Calculated properties

Calculations on Li2Ca3Rh7 (space group R-3m, no. 166) with DFT-r2SCAN (remark: the magnetic order is undecided) yield a net magnetic moment μ of 0.0 μB/atom.
Calculations on AlN: AlN with 1 C, 1 Si and 2 H added, and 1 Al and 1 N removed, structure 3f6ef3 with PBEsol yield an energy difference ΔE with respect to the starting configuration of -0.81 eV.
Calculations on PbO2 (space group P-3m1, no. 164) with DD-RSH-CAM with spin-orbit coupling yield a calculated band gap of 2.0 eV. Experiment gives PbO2 (β, P42/mnm) an optical gap of 1.7 eV.
Calculations on NaCuO2 (space group Cmcm, no. 63) with DFT-r2SCAN yield a net magnetic moment μ of 0.0 μB/atom.
With r²SCAN+rVV10, we obtain for the (0001) surface of Li12Te5I2 (space group R-3m) a surface energy of 0.1 J/m^2.
With r²SCAN, we obtain for silicon (dopant: boron, concentration: 10^19.5 atoms/cm³, growth temperature: 1200 °C) (remark: an upper limit) a log₁₀(compensating charge density/cm⁻³) of 12.
With DFT-r2SCAN, we obtain for Sm2Hf2O7 pyrochlore (remark: 4f moments left out) a net magnetic moment μ of 0.0 μB/atom.
With DFT-r2SCAN, we obtain for Ti2Ni2In (space group P4/mbm, no. 127) an E_form of -0.4 eV atom⁻¹.
Calculations on a (11-21) slab of KGeSiH (space group P3m1, no. 156) with r²SCAN+rVV10 (remark: may be polar) yield a surface energy of 0.7 J/m^2.
Calculations on Ba2YAgSi2 (space group P-4m2, no. 115) with r²SCAN+rVV10 yield a crystallographic density Dx of 5.06 g/cm3, a cohesive energy Ec of 4.13 eV atom⁻¹ and a DOS at the Fermi level of 0.053 per eV per atom.
With HSE06+D3, we obtain for TaOCl2 (space group C2/m, no. 12) a calculated lowest direct bandgap of 1.92 eV, a crystallographic density Dx of 5.73 g/cm3 and an energy above the convex hull of competing phases of -14 meV atom⁻¹.
With r²SCAN+rVV10, we obtain for Cs2Ru3Rh3P5 (space group I-4m2, no. 119) a net magnetic moment μ of 0.0 μB/atom.